crystal & symmetry & system & functional & median mean free path of heat carriers [nm] & thermal-conductivity-weighted median phonon group velocity [km/s] & median phonon lifetime (heat-carrying modes) [ps] \\
\hline
CaPd(BO3)2 & R-3 & at 300 K & r²SCAN & 53 & 3.7 & 12 \\
Ti5Si4 & P4_12_12, #92 & temp. 600 K & r²SCAN & 24 & 4.5 & 5.3 \\
Al5CuSe8 & P-42m, #111 & temp. 300 K & r²SCAN & 100 & 2.2 & 43 \\
CoRb2Se2 & Ibam, #72 & temp. 300 K & r2SCAN+rVV10 & 13 & 1.5 & 6.3 \\
CaLaAl3O7 & Cmm2 & at 300 K & r²SCAN & 12 & 3.2 & 3.1 \\
RhSeF & C2/m, #12 & temp. 300 K & r2SCAN+rVV10 & 39 & 2.4 & 15 \\
V3Se4 & C2/m, #12 & temp. 600 K & r²SCAN & 17 & 2.6 & 6.1 \\
HfMnCu2S4 & I-42m, #121 & temp. 300 K & r²SCAN & 55 & 1.8 & 27 \\
spinel nickel germanate & - & temp. 300 K & r2SCAN+U & 180 & 3.8 & 41 \\
NaBaZrF7 & Pnma & at 300 K & r²SCAN & 7.2 & 2.2 & 2.7 \\
MgB2O4 (magnesium metaborate) & Pbcn, #60 & temp. 300 K & r²SCAN & 6.2 & 3.8 & 1.9 \\
V3BaO8 & P-1, #2 & temp. 300 K & r2SCAN+U & 13 & 2.5 & 5.5 \\
gupeiite (triiron silicide) & - & temp. 600 K & r²SCAN & 3.1 & 3.3 & 1.0 \\
V2MnTeO7 & P-1, #2 & temp. 600 K & r2SCAN+U & 23 & 2.7 & 7.1 \\
Cr(BF4)2 & C2/c & at 300 K & r2SCAN+U & 3.7 & 1.9 & 1.8 \\
ScBa2O3F & I4mm, #107 & temp. 300 K & r²SCAN & 22 & 2.6 & 7.8 \\
Ba2CoTeO6 & Fm-3m & at 600 K & r2SCAN+U & 11 & 2.9 & 3.6 \\
In2BeSe4 & I-42m, #121 & temp. 300 K & r2SCAN+rVV10 & 100 & 2.0 & 42 \\
NaErPO4F & C2/m, #12 & temp. 300 K & r²SCAN & 12 & 3.2 & 3.4 \\
wülfingite (zinc hydroxide) & - & temp. 300 K & r²SCAN & 57 & 2.1 & 23 \\
yavapaiite-type BaGeP2O8 & - & temp. 300 K & r²SCAN & 7.1 & 2.9 & 2.7 \\
RbInSe2O8 & R-3, #148 & temp. 300 K & r²SCAN & 6.2 & 1.9 & 3.1 \\
calcium metagermanate perovskite & Pnma, #62 & temp. 600 K & r²SCAN & 13 & 4.1 & 3.0 \\
Ni2In3 & P-3m1 & at 300 K & r²SCAN & 20 & 2.2 & 8.1 \\
VTaO4 & P2_1/c, #14 & temp. 300 K & r2SCAN+U & 23 & 3.2 & 6.5 \\
skippenite (Bi2TeSe2) & R-3m & at 300 K & r2SCAN+rVV10 & 23 & 1.4 & 15 \\
KAs4O6Br & P6/mmm, #191 & temp. 300 K & r2SCAN+rVV10 & 4.9 & 4.0 & 1.5 \\
monoclinic germanium arsenide & - & temp. 300 K & r2SCAN+rVV10 & 93 & 2.1 & 41 \\
HoRbO2 & R-3m, #166 & temp. 600 K & r²SCAN & 8.6 & 2.5 & 3.6 \\
DyK3Si2O7 & P6_3/mcm, #193 & temp. 300 K & r²SCAN & 9.9 & 3.1 & 2.7 \\
Fe3Sr2O3S2 & Pbam, #55 & temp. 300 K & r²SCAN & 4.7 & 2.6 & 1.6 \\
In4HgP4S & R3m, #160 & temp. 300 K & r2SCAN+rVV10 & 27 & 1.8 & 16 \\